Simulation summary

Task: estimate the LC-ωPBE-D3(BJ)/SMD//B3LYP-D4 result for the reaction of H3PO4 with Al(OH)2(H2O)–NH2 (model compound for AlN) that cleaves the Al–N linkage in aqueous solution (+3 explicit H₂O, c(etchant) = 1 mol/L, metal first coordinates the entering group, alternative to the most favorable path found) (remark: this method missed its lab check; the metal has fewer neighbors than in many solids, so may react far more easily than its film; the metal may hold too few waters; ωB97M-V's barriers on metals are below measured ones).
Answer: ΔG‡(25 °C, largest rise from reactants or any earlier minimum) 44.7 kJ/mol